Simulation summary

Compound & Case & Functional & Remark & Thermochemical threshold energy at 0 K [eV] \\
\hline
gas-phase ion-pair formation e⁻ + GeH2(vinyl) → GeH(vinyl)⁺ (rearranged) + H⁻ + e⁻ & - & ωB97M-V//ωB97X-D3(BJ) & not checked against measurements & 8.75 \\
gas-phase electron-impact dissociative ionization e + Mo(C2H4)(CO)2 → Mo(CO)2⁺ + C2H4 + 2e & - & CCSD(T)//ωB97X-D3(BJ) & not checked against measurements; a large triples correction & 8.79 \\
gas-phase dissociative ionization e⁻ + MeCN → CH2CN⁺ + H + 2 e⁻ & parent molecule: acetonitrile & CCSD(T)//ωB97X-D3(BJ) & - & 14.34 \\
dissociative attachment process e + RuS$_{2}$ → S + RuS⁻ in the gas phase & - & B2GP-PLYP-D3(BJ)//ωB97X-D3(BJ) & not checked against measurements; a ground state's spin is unsure; spin-contaminated & 2.47 \\
gas-phase dissociative electron attachment e⁻ + AsH2(NEtMe) → AsH(NEtMe) + H⁻ & - & PBE0-D3(BJ)//ωB97X-D3(BJ) & not checked against measurements & 2.13 \\
Cl⁺ fragment ion production via e⁻ + Se(CF$_{3}$)Cl → Se(CF$_{3}$) + Cl⁺ + 2e⁻ in the gas phase & - & PBE0-D3(BJ)//ωB97X-D3(BJ) & not checked against measurements & 15.60 \\
F atom loss on electron ionization of gas-phase SF$_{4}$Cl (giving the loosely bound complex SF$_{3}$Cl⁺ and 2e⁻) & - & PBE0-D3(BJ)//ωB97X-D3(BJ) & not checked against measurements & 12.40 \\
gas-phase dissociative ionization e⁻ + Ga(tBu)3 → Ga(tBu)2 + tBu⁺ + 2 e⁻ & - & ωB97M-V//ωB97X-D3(BJ) & not checked against measurements & 9.18 \\